DFT results

N on the C site (site 1 of 2) in C4OTi5 (R-3m) (1 in 16) was studied in MACE-MPA-0 (machine-learned potential), where its substitution energy equals -1.8 eV.

Vanadium on the Cd site in cinnabar-type cadmium(II) telluride (P3_121) (1 in 12) was studied in DFT-PBEsol, where its substitution energy equals 1.1 eV.

Within DFT-r2SCAN, I on the Se site (site 1 of 3) in As3La8Se5 (R-3m) (1 in 10) is found to have a substitution energy of 2.1 eV.

Within PET-MAD-S 1.6 (machine-learned potential), Ta on the Ca site (next to 6 Ge) in CaGeIn (P6_3/mmc) (1 in 12) is found to have a substitution energy of 3.7 eV.